Computed values

PET-OMAD-S (machine-learned potential) predicts that HfPd (Pmma) (remark: doubtful: it relaxed to a cell whose proportions differ from the given one's by over 8%) has a V/N of 17.5 Å³ per atom.
PBEsol gives V4GaGe (P4/mmm, tetragonal) (-2% biaxial strain parallel to (001)) (remark: without LO-TO splitting) a highest phonon wavenumber at q = 0 (without LO–TO splitting) of 341 cm^-1.
OFR2 predicts that CdHgSe2 (P-4m2) has a V/N of 28.7 Å³ per atom.
PET-MAD-S 1.6+D3(BJ) (machine-learned potential) predicts that PoTeSe4 (P2/m) (+3.6% shear strain between [100] and [010]) has a strain energy of 2.553 meV/atom and a tangential stress of 0.799 GPa.